Calculated properties

TaTi4C5 (tantalum titanium carbide) [I4/m, No. 87], neutral vacant titanium site, pure-element reservoirs, 30-atom supercell by r2SCAN+rVV10 → defect formation enthalpy ΔH_f 8.44 eV
Ti4CrAlC2 (titanium chromium aluminum carbide) [P-6m2, No. 187], (11-20) slab, 4.5 Å thick layer by PBEsol+DMFT → maximum long-time d-shell magnetic moment in the paramagnetic phase 0.477 Bohr magnetons, largest unscreened (instantaneous) d-shell local moment 2.150 Bohr magnetons, mass enhancement factor 1.234